{"compound": "Si dangling bond back-bonded to two Si and one O near the SiO₂/Si(001) interface", "system": "1.2 Å into the Si from interface 1, total charge 0, reaction: Si• + HF → Si-F + H", "method": "LC-ωPBE", "remark": "one path at one site in one model; not checked against measurements", "ΔE_rxn (separated reactants → separated products) [eV]": -0.40}
{"compound": "SiO₂ on Si₀.₇₅Ge₀.₂₅(110) coherently strained to Si", "system": "Si dangling bond (backed by three Si, a centre of the Pb family) near the interface, 0.7 Å into the Si0.75Ge0.25 from interface 2, total charge 0, reaction: Si• + HF → Si-F + H", "method": "HSE06", "remark": "one path at one site in one model; not checked against measurements", "ΔE_rxn (separated reactants → separated products) [eV]": 0.60}
{"compound": "a Ga dangling bond (backed by two As and one O) near the interface of Al2O3 on cation-terminated In0.5Ga0.5As(001)", "system": "0.5 Å into the In0.5Ga0.5As from interface 1, the upper cation-terminated (001) face of In0.5Ga0.5As against Al2O3, total charge 0, reaction: Ga• + H2 → Ga-H + H", "method": "RPBE", "remark": "one path at one site in one model; not checked against measurements", "ΔE_rxn (separated reactants → separated products) [eV]": 1.76}